According to r2SCAN+rVV10, TlPb<sub>2</sub>F<sub>7</sub> (C2/m) has a heat of formation of -2.36 eV/atom.
At the r²SCAN level, LaCo<sub>2</sub>Ge<sub>2</sub> (I4/mmm) shows a calculated density of 7.70 g/cm³, an E<sub>hull</sub> (compound itself excluded from the hull) of -19 meV per atom, an E<sub>coh</sub> per atom of 4.77 eV/atom and a density of states at the Fermi energy of 0.64 per eV per atom.